DFT results

S2 Se4 Sn3, 2D form
functional: WC
E_vac − E_CBM: 5.2 eV

Zn5SeTe4 (Cm), (010) surface, 8.5 Å film
functional: BEEF-vdW
E_vac − E_CBM: 3.7 eV

Mg1 Pb2 S1 Se2 (P3m1, #156), (11-20) slab, 10.2 Å film
functional: hybrid DFT (HSE06)
E_vac − E_CBM: 3.3 eV

Pt2 S1 Se3, neutral Pt antisite on the Se site (Pt_Se) (site 1 of 2) in a sheet, 24-atom cell
functional: hybrid DFT (HSE06)
remark: doubtful
E_vac − E_CBM: 4.3 eV

O2 Si1 (P21/c, #14), (001) slab, 4.1 Å film
functional: AM05
E_vac − E_CBM: 2.4 eV
experiment: O2 Si1 (amorphous): electron affinity 0.9 eV (298 K)

Ba1 Na2 Se4 Si1 (I-42m, #121), (100) slab, 7.4 Å film
functional: hybrid DFT (HSE06)
E_vac − E_CBM: 3.2 eV

Ba1 Si1 Sn1 Sr1 Zn2 (P3m1, #156), (11-20) slab, 4.4 Å film
functional: r2SCAN+SOC
E_vac − E_CBM: 2.5 eV

Ge1 Si2 (Pmna, #53), (001) slab, 8.3 Å film, hydrogen-capped
functional: N12
E_vac − E_CBM: 3.3 eV